First-principles data

Calculations on BaPbAu2As2 in P-3m1 with LDA (remark: doubtful: it includes the strain energy of another functional's geometry) yield an E_f of -0.5 eV/atom.
With MACE-MPA-0 (machine-learned potential), we obtain for rhombohedral Pb3Cd2Se5 in R-3m, rhombohedral an incompressibility of 49 GPa.